First-principles data

Q: What does r2SCAN give for an In atom (bonded to 5 O at 2.05 to 2.37 Å) in am-InGaZnO4 (pristine structure from quench run 5) (remark: such values missed their lab check, which had only other elements; a learned potential made the glass)?
A: The quadrupole coupling C_Q of ¹¹⁵In is -254 MHz and the field-gradient asymmetry η is 0.71.

Task: estimate the HSE06 on r2SCAN geometries result for an In atom (bonded to 5 O at 2.08 to 2.18 Å) in amorphous In-Ga-Zn oxide (In:Ga:Zn = 2:1:1) (defect-free, quenched sample 5) (remark: such values missed their lab check, which had only other elements; a learned potential made the glass).
Answer: quadrupole coupling C_Q of ¹¹⁵In 168 MHz

Q: What does r2SCAN give for an In atom (bonded to 5 O; to 6 O without the defect; 3.71 Å from the defect) at an O vacancy holding one H (charge +1; as H on metal; the missing O was bonded to 3 In and 1 Ga; nearest metals In at 1.9 Å, In at 2.5 Å, In at 2.6 Å, Ga at 2.7 Å and Zn at 3.0 Å) in amorphous InGaZnO_x (In/Ga/Zn molar ratio 1/2/1) (remark: such values missed their lab check, which had only other elements; a learned potential made the glass; includes a lasting rearrangement of the glass)?
A: The quadrupole coupling C_Q of ¹¹⁵In is -216 MHz and the field-gradient asymmetry η is 0.80.

Q: What does r2SCAN give for an In atom (bonded to 6 O; 3.70 Å from the defect) at an O vacancy holding one H (charge +1; as H on metal; the missing O was bonded to 4 In; nearest metals In at 1.8 Å, In at 2.6 Å, In at 2.6 Å, In at 3.6 Å and In at 3.6 Å) in am-In2O3 (remark: such values missed their lab check, which had only other elements; a learned potential made the glass; includes a lasting rearrangement of the glass)?
A: The quadrupole coupling C_Q of ¹¹⁵In is 240 MHz and the field-gradient asymmetry η is 0.11.

Q: What does r2SCAN give for an In atom (bonded to 6 O; 3.71 Å from the defect) at interstitial H (charge -1; as a hydroxyl; nearest metals Ga at 2.4 Å, In at 2.5 Å, In at 2.8 Å, Ga at 2.9 Å and Ga at 3.0 Å) in amorphous InGaO_x (In/Ga = 1/2) (remark: such values missed their lab check, which had only other elements; a learned potential made the glass; it may ionize in a larger cell; metals trap two of the electrons, and in HSE06 such forms are almost never as stable as charge +1)?
A: The quadrupole coupling C_Q of ¹¹⁵In is 165 MHz and the field-gradient asymmetry η is 0.29.

Task: estimate the LAK on r2SCAN geometries result for an In atom (bonded to 6 O; 3.39 Å from the defect) at interstitial H (charge -1; as a hydroxyl; nearest metals Ga at 2.4 Å, In at 2.6 Å, Ga at 2.9 Å, Ga at 3.0 Å and Ga at 3.1 Å) in amorphous InGaO_x (In/Ga = 1/1) (remark: such values missed their lab check, which had only other elements; a learned potential made the glass; metals trap two of the electrons, and in HSE06 such forms are almost never as stable as charge +1; includes a lasting rearrangement of the glass).
Answer: quadrupole coupling C_Q of ¹¹⁵In -183 MHz

Task: estimate the r2SCAN result for an In atom (bonded to 6 O at 2.08 to 2.24 Å) in amorphous In-Ga-Zn oxide (In:Ga:Zn = 2:1:2) (defect-free, quenched sample 3) (remark: such values missed their lab check, which had only other elements; a learned potential made the glass).
Answer: quadrupole coupling C_Q of ¹¹⁵In -147 MHz and field-gradient asymmetry η 0.38

Task: estimate the HSE06 on r2SCAN geometries result for an In atom (bonded to 5 O at 2.07 to 2.18 Å) in amorphous InGaZnO_x (In/Ga/Zn molar ratio 5/1/6) (pristine structure from quench run 4) (remark: such values missed their lab check, which had only other elements; a learned potential made the glass).
Answer: quadrupole coupling C_Q of ¹¹⁵In 242 MHz

Task: estimate the r2SCAN result for an In atom (bonded to 6 O; 2.65 Å from the defect) at interstitial H (charge +1; as a hydroxyl; nearest metals In at 2.5 Å, In at 2.7 Å, Zn at 2.7 Å, In at 2.9 Å and In at 3.1 Å) in amorphous InGaZnO_x (In/Ga/Zn molar ratio 10/1/1) (remark: such values missed their lab check, which had only other elements; a learned potential made the glass).
Answer: quadrupole coupling C_Q of ¹¹⁵In -139 MHz and field-gradient asymmetry η 0.57

Task: estimate the r2SCAN with semicore states result for an In atom (bonded to 5 O at 2.06 to 2.40 Å) in amorphous InGaZnO_x (In/Ga/Zn molar ratio 4/1/1) (pristine structure from quench run 3) (remark: such values missed their lab check, which had only other elements; a learned potential made the glass).
Answer: quadrupole coupling C_Q of ¹¹⁵In -300 MHz

Task: estimate the r2SCAN result for an In atom (bonded to 5 O; 3.75 Å from the defect) at interstitial H (charge -1; as H on metal; nearest metals In at 1.9 Å, In at 2.1 Å, In at 3.6 Å, In at 3.7 Å and In at 3.8 Å) in amorphous InZnO_x (In/Zn = 2/1) (remark: such values missed their lab check, which had only other elements; a learned potential made the glass; usually not the lowest form at this charge).
Answer: quadrupole coupling C_Q of ¹¹⁵In -294 MHz and field-gradient asymmetry η 0.34

Q: What does HSE06 on r2SCAN geometries give for an In atom (with a share of the trapped electrons; neighbours O at 2.08, 2.11, 2.29 and 2.32 Å; nearest metal In at 2.84 Å; 2.73 Å from the defect) at interstitial H (charge -1; as a hydroxyl; nearest metals In at 2.6 Å, In at 2.6 Å, In at 2.7 Å, Ga at 2.8 Å and Ga at 2.9 Å) in amorphous In-Ga oxide (In:Ga = 3:1) (remark: such values missed their lab check, which had only other elements; a learned potential made the glass; it may ionize in a larger cell; metals trap two of the electrons, and in HSE06 such forms are almost never as stable as charge +1)?
A: The quadrupole coupling C_Q of ¹¹⁵In is 300 MHz and the field-gradient asymmetry η is 0.64.

Task: estimate the r2SCAN result for an In atom (bonded to 6 O; 3.72 Å from the defect) at interstitial H (charge -1; as a hydroxyl; nearest metals Ga at 2.4 Å, Zn at 2.5 Å, Ga at 2.8 Å, Ga at 2.9 Å and In at 3.0 Å) in amorphous InGaZnO_x (In/Ga/Zn molar ratio 4/2/3) (remark: such values missed their lab check, which had only other elements; a learned potential made the glass; it may ionize in a larger cell; metals trap two of the electrons, and in HSE06 such forms are almost never as stable as charge +1; includes a lasting rearrangement of the glass).
Answer: quadrupole coupling C_Q of ¹¹⁵In 154 MHz and field-gradient asymmetry η 0.65

Task: estimate the LAK on r2SCAN geometries result for an In atom (bonded to 5 O and 1 H; to 6 O without the defect; 2.29 Å from the defect) at an O vacancy holding one H (charge +1; as H on metal; the missing O was bonded to 2 In and 1 Ga; nearest metals In at 2.0 Å, In at 2.4 Å, Ga at 2.4 Å, Ga at 3.2 Å and Zn at 3.5 Å) in amorphous InGaZnO_x (In/Ga/Zn molar ratio 3/1/2) (remark: such values missed their lab check, which had only other elements; a learned potential made the glass).
Answer: quadrupole coupling C_Q of ¹¹⁵In -234 MHz

Q: What does HSE06 on r2SCAN geometries give for an In atom (bonded to 5 O; 3.46 Å from the defect) at an O vacancy (charge 0; the missing O was bonded to 3 In and 1 Zn; nearest metals Zn at 1.9 Å, In at 2.1 Å, In at 2.2 Å, In at 2.7 Å and Zn at 3.3 Å) in amorphous InZnO_x (In/Zn = 1/1) (remark: such values missed their lab check, which had only other elements; a learned potential made the glass; the structure isn't a minimum in HSE06; it may ionize in a larger cell)?
A: The quadrupole coupling C_Q of ¹¹⁵In is 210 MHz.

Q: What does HSE06 on r2SCAN geometries give for an In atom (bonded to 6 O at 2.10 to 2.31 Å) in amorphous InGaZnO_x (In/Ga/Zn molar ratio 1/4/1) (pristine structure from quench run 2) (remark: such values missed their lab check, which had only other elements; a learned potential made the glass; the sign means little, as η is near 1)?
A: The quadrupole coupling C_Q of ¹¹⁵In is 199 MHz.

Task: estimate the LAK on r2SCAN geometries result for an In atom (bonded to 6 O; 2.74 Å from the defect) (the lower in coupling of 2 such) at interstitial H (charge -1; as a hydroxyl; nearest metals Zn at 2.4 Å, Ga at 2.5 Å, In at 2.7 Å, In at 2.7 Å and In at 2.7 Å) in amorphous InGaZnO_x (In/Ga/Zn molar ratio 2/1/3) (remark: such values missed their lab check, which had only other elements; a learned potential made the glass; metals trap two of the electrons, and in HSE06 such forms are almost never as stable as charge +1; includes a lasting rearrangement of the glass).
Answer: quadrupole coupling C_Q of ¹¹⁵In -206 MHz